| crystal | space group | case | method | remark | result |
|---|---|---|---|---|---|
| Ta | Im-3m | Mo on Ta's site at the 1/2⟨111⟩ edge dislocation, Burgers vector 1/2⟨111⟩, line along ⟨112⟩, glide plane (110), one defect per 8.0 Å of line | r2SCAN on PBEsol geometries | this method missed its lab check | binding energy to the dislocation (positive if they attract) 0.12 eV |
| AlN (aluminum nitride) | P63mc | N-site O at a full basal ⟨a⟩ screw dislocation, Burgers vector 1/3⟨11-20⟩, line along ⟨11-20⟩, core structure: shuffle set, in the middle of a six-membered ring, one defect per 12.4 Å of line | dielectric-dependent r2SCAN hybrid on r2SCAN geometries | the same calculation in r2SCAN missed its lab check in Si | binding energy to the dislocation (positive if they attract, charge +1) 0.69 eV |
| GaAs (gallium arsenide) | F-43m | B substituting for Ga at the Ga core of a 90° Shockley partial, Burgers vector 1/6⟨112⟩, line along ⟨110⟩, glide plane (111), core structure: glide set, with the double-period reconstruction, one defect per 16.0 Å of line | dielectric-dependent r2SCAN hybrid on r2SCAN geometries | the same calculation in r2SCAN missed its lab check in Si | binding energy to the dislocation (positive if they attract, charge 0) 0.48 eV |
| Si | Fd-3m | 90° Shockley partial dislocation with an W interstitial, Burgers vector 1/6⟨112⟩, line along ⟨110⟩, glide plane (111), core structure: glide set, with the single-period reconstruction, one defect per 15.4 Å of line | HSE06 on r2SCAN geometries | the same calculation in r2SCAN missed its lab check | binding energy to the dislocation (positive if they attract, Fermi level 0.1 eV above the valence band) 0.81 eV; binding energy to the dislocation (positive if they attract, Fermi level 0.98 eV above the valence band) 0.87 eV |
| SiC | P63mc | substitutional P on the C site at the Si core of the basal 30° Shockley partial dislocation, 4H polytype, Burgers vector 1/3⟨1-100⟩, line along ⟨11-20⟩, glide plane (0001), core structure: glide set, with its core atoms paired along the line, one defect per 12.3 Å of line | DFT (r2SCAN) | this method missed its lab check in Si | binding energy to the dislocation (positive if they attract, Fermi level 0.44 eV above the valence band) 0.99 eV; binding energy to the dislocation (positive if they attract, Fermi level 2.44 eV above the valence band) 0.99 eV |
| InP (indium phosphide) | F-43m | Cu interstitial at the perfect screw (0°) dislocation, Burgers vector 1/2⟨110⟩, line along ⟨110⟩, core structure: glide set, reconstructed with a double period, one defect per 16.7 Å of line | DFT (r2SCAN) | this method missed its lab check in Si; the core shifts or is rebuilt, so it depends on the defects' spacing | binding energy to the dislocation (positive if they attract, charge +1) 0.86 eV |
| AlSb (aluminum antimonide) | F-43m | Cd_Al at the Sb core of the 30° Shockley partial dislocation, Burgers vector 1/6⟨112⟩, line along ⟨110⟩, glide plane (111), core structure: glide set, with its core atoms paired along the line, one defect per 17.5 Å of line | HSE06 on r2SCAN geometries | the same calculation in r2SCAN missed its lab check in Si; includes the potential of a charged line, which depends on the cell | binding energy to the dislocation (positive if they attract, charge -1) 0.45 eV |
| Au | Fm-3m | Zr on Au's site at the 1/2⟨110⟩ edge dislocation, Burgers vector 1/2⟨110⟩, line along ⟨112⟩, glide plane (111), one defect per 10.0 Å of line | DFT-PBEsol | the same calculation in r2SCAN missed its lab check in other metals | binding energy to the dislocation (positive if they attract) 0.07 eV |
| AlP | F-43m | Cd on Al's site at the Al core of the 30° Shockley partial, Burgers vector 1/6⟨112⟩, line along ⟨110⟩, glide plane (111), core structure: glide set, with its core atoms paired along the line, one defect per 15.5 Å of line | HSE06 on r2SCAN geometries | the same calculation in r2SCAN missed its lab check in Si; includes the potential of a charged line, which depends on the cell | binding energy to the dislocation (positive if they attract, Fermi level 55% of the way up the gap, charge +1 at the core and -1 in the bulk) 1.25 eV; binding energy to the dislocation (positive if they attract, charge +1) 3.48 eV; binding energy to the dislocation (positive if they attract, charge -1) 0.17 eV |
| GaSb (gallium antimonide) | F-43m | Zn_i at the Ga-terminated core of the 30° Shockley partial, Burgers vector 1/6⟨112⟩, line along ⟨110⟩, glide plane (111), core structure: glide set, with its core atoms paired along the line, one defect per 17.3 Å of line | dielectric-dependent r2SCAN hybrid on r2SCAN geometries | the same calculation in r2SCAN missed its lab check in Si; an electronic state is unsure | binding energy to the dislocation (positive if they attract, charge 0) 0.78 eV |
| ZnS (zinc sulfide) | F-43m | S substituting for Zn at the Zn core of a 30° Shockley partial, Burgers vector 1/6⟨112⟩, line along ⟨110⟩, glide plane (111), core structure: glide set, unreconstructed, one defect per 15.2 Å of line | HSE06 on r2SCAN geometries | the same calculation in r2SCAN missed its lab check in Si | binding energy to the dislocation (positive if they attract, charge 0) 1.66 eV |
| ZnSe (zinc selenide) | F-43m | N_Se at the Zn core of the 30° Shockley partial dislocation, Burgers vector 1/6⟨112⟩, line along ⟨110⟩, glide plane (111), core structure: glide set, unreconstructed, one defect per 16.0 Å of line | HSE06 on r2SCAN geometries | the same calculation in r2SCAN missed its lab check in Si; includes the potential of a charged line, which depends on the cell | binding energy to the dislocation (positive if they attract, Fermi level 0.62 eV above the valence band) 0.85 eV; binding energy to the dislocation (positive if they attract, Fermi level 2 eV above the valence band) 0.85 eV |